DFT results

crystal & space group & system & method & remark & result \\
\hline
Ac3O4I & P4/mmm & Se incorporated on the I sublattice, 1 of 4 replaced & r²SCAN+D3(BJ)-ATM & - & net spin magnetic moment per cell 1 Bohr magnetons; maximum site-projected spin moment 0.397 Bohr magnetons \\
Ra2FeTaO6 & Fm-3m & Cl incorporated on the O sublattice, 1 of 24 replaced & HSE06 & not the ground state & net spin magnetic moment per cell 19 Bohr magnetons \\
indium gallium zinc oxide & R3m & vanadium incorporated on the In sublattice, 1 of 4 replaced & r²SCAN+rVV10 & - & net spin magnetic moment per cell 2 Bohr magnetons; maximum site-projected spin moment 1.681 Bohr magnetons \\
MgZn2SSe2 & Imm2 & As incorporated on the Se sublattice (next to 4 Zn), 1 of 10 replaced & r²SCAN+D4 & - & net spin magnetic moment per cell 1 Bohr magnetons; maximum site-projected spin moment 0.277 Bohr magnetons \\
BeZnI4 & C2 & Te incorporated on the I sublattice, 1 of 24 replaced & BEEF-vdW & - & net spin magnetic moment per cell 1.002 Bohr magnetons; maximum site-projected spin moment 0.419 Bohr magnetons \\
SnSi2N4 & Pm & Sb substituting for Si (site 3 of 4), 1 in 8 & PBEsol & - & net spin magnetic moment per cell 0.976 Bohr magnetons; maximum site-projected spin moment 0.287 Bohr magnetons \\
chalcopyrite silver aluminium diselenide & - & Na incorporated on the Al sublattice, 25% Na doping & mBJ & doubtful & net spin magnetic moment per cell 2 Bohr magnetons; maximum site-projected spin moment 0.297 Bohr magnetons \\
copper(II) metasilicate & Pmma & Pd incorporated on the Cu sublattice, 1 of 6 replaced & r²SCAN+D3(BJ) & not the ground state & net spin magnetic moment per cell 5 Bohr magnetons; maximum site-projected spin moment 0.727 Bohr magnetons \\
In2TeS4 & I4/m & neutral Te vacancy, 28 atoms per supercell & vdW-DF2 & - & net spin magnetic moment per cell 2 Bohr magnetons; maximum site-projected spin moment 0.284 Bohr magnetons \\
Rb2MgMnF6 & P4/mmm & Ca incorporated on the Mg sublattice, 1 of 4 replaced & r²SCAN+rVV10 & not the ground state & net spin magnetic moment per cell 20 Bohr magnetons; maximum site-projected spin moment 4.384 Bohr magnetons \\
perovskite KVF3 & Pm-3m & Ba substituting for K, 1 in 8 & PBEsol & not the ground state & net spin magnetic moment per cell 25 Bohr magnetons; maximum site-projected spin moment 2.417 Bohr magnetons \\
InGaAl3P5 & Cm & neutral P vacancy (site 3 of 5), 30 atoms per supercell & r2SCAN & doubtful: two programs disagree under PBEsol & net spin magnetic moment per cell 1.001 Bohr magnetons \\
CuPtF6 & P-1 & Ga incorporated on the Cu sublattice (site 1 of 2), 1 of 6 replaced & r2SCAN & - & net spin magnetic moment per cell 4 Bohr magnetons; maximum site-projected spin moment 0.704 Bohr magnetons \\
SrCu4Sn & F-43m & Mn incorporated on the Cu sublattice, 1 of 16 replaced & LDA & doubtful: the moment doesn't fit the electron count, so bands are partly filled on this k-mesh & net spin magnetic moment per cell 4.222 Bohr magnetons; maximum site-projected spin moment 3.551 Bohr magnetons \\
Cs2AuBr7 & I4/mmm & neutral Br vacancy (next to 1 Br), 30 atoms per supercell & r2SCAN & - & net spin magnetic moment per cell 1 Bohr magnetons; maximum site-projected spin moment 0.330 Bohr magnetons \\
open-framework Si (Si24) & Cmcm & Ag substituting for Si (site 2 of 3), 1 in 36 & HSE06 & doubtful & net spin magnetic moment per cell 0.500 Bohr magnetons; maximum site-projected spin moment 0.058 Bohr magnetons \\
WMoS2Se2 & P3m1 & Sb incorporated on the Se sublattice (next to 3 W), 12.5% Sb doping & r²SCAN+D3(BJ) & doubtful: the moment doesn't fit the electron count, so bands are partly filled on this k-mesh & net spin magnetic moment per cell 0.875 Bohr magnetons; maximum site-projected spin moment 0.101 Bohr magnetons \\
8H-zinc monosulfide & - & Re incorporated on the Zn sublattice (site 2 of 4), 1 of 24 replaced & BEEF-vdW & - & net spin magnetic moment per cell 1 Bohr magnetons; maximum site-projected spin moment 0.559 Bohr magnetons \\
RbLiTeCl6 & P312 & neutral Li interstitial, 27 atoms per supercell & r²SCAN+D4 & - & net spin magnetic moment per cell 1 Bohr magnetons; maximum site-projected spin moment 0.140 Bohr magnetons \\
InGaAs2 & R3 & neutral As vacancy (site 1 of 4), 32 atoms per supercell & MS1 & doubtful: the moment doesn't fit the electron count, so bands are partly filled on this k-mesh & net spin magnetic moment per cell 0.555 Bohr magnetons; maximum site-projected spin moment 0.035 Bohr magnetons \\
ilmenite-type zinc metagermanate & - & Cu incorporated on the Zn sublattice, 1 of 8 replaced & SOGGA & - & net spin magnetic moment per cell 0.998 Bohr magnetons; maximum site-projected spin moment 0.624 Bohr magnetons \\
low-pressure magnesium boronitride & - & Cr incorporated on the B sublattice, 1 of 8 replaced & r²SCAN+rVV10 & - & net spin magnetic moment per cell 3 Bohr magnetons \\
NiTa2O6 & P42/mnm & Cr substituting for Ni, 12.5% Cr & PBEsol & - & net spin magnetic moment per cell 16 Bohr magnetons; maximum site-projected spin moment 2.471 Bohr magnetons \\
CaMnF6 & Fm-3m & Fe substituting for Mn, 1 in 4 & SCAN & doubtful: the run may have ended in a false, metastable or unconverged electronic or spin state & net spin magnetic moment per cell 11 Bohr magnetons; maximum site-projected spin moment 2.683 Bohr magnetons \\
Cd2Hg2Se3Te & R3m & Sb substituting for Te, 1 in 4 & r2SCAN & doubtful: the moment doesn't fit the electron count, so bands are partly filled on this k-mesh & net spin magnetic moment per cell 0.637 Bohr magnetons; maximum site-projected spin moment 0.148 Bohr magnetons \\
NaYP2O7 & P21 & Si substituting for P (site 1 of 2), 1 in 8 & PBEsol & - & net spin magnetic moment per cell 1 Bohr magnetons; maximum site-projected spin moment 0.250 Bohr magnetons \\
tetragonal SrHfO3 & I4/mcm & Co substituting for Hf, 1 in 6 & r2SCAN & - & net spin magnetic moment per cell 1.002 Bohr magnetons; maximum site-projected spin moment 0.914 Bohr magnetons \\
hexagonal lutetium(III) hydride & - & neutral H vacancy (next to 6 H and 3 Lu), 24 atoms per supercell & r2SCAN & doubtful: the cell isn't fully relaxed & net spin magnetic moment per cell 0.125 Bohr magnetons; maximum site-projected spin moment 0.008 Bohr magnetons \\
CmO2 & Fm-3m & Ta incorporated on the Cm sublattice, 1 of 8 replaced & SCAN+rVV10 & - & net spin magnetic moment per cell 43 Bohr magnetons; maximum site-projected spin moment 6.391 Bohr magnetons \\
orthorhombic perovskite barium metatitanate & - & Cd incorporated on the Ti sublattice, 1 of 8 replaced & LDA+U & doubtful & net spin magnetic moment per cell 0.269 Bohr magnetons; maximum site-projected spin moment 0.037 Bohr magnetons \\
Ni2GaO4 & I41/amd & Zn incorporated on the Ga sublattice, 1 of 4 replaced & sX-LDA & - & net spin magnetic moment per cell 11 Bohr magnetons; maximum site-projected spin moment 1.751 Bohr magnetons \\
lanthanum aluminium oxide & Imma & Ge incorporated on the Al sublattice, 25% Ge doping & HSE06 & doubtful & net spin magnetic moment per cell 0.222 Bohr magnetons; maximum site-projected spin moment 0.026 Bohr magnetons \\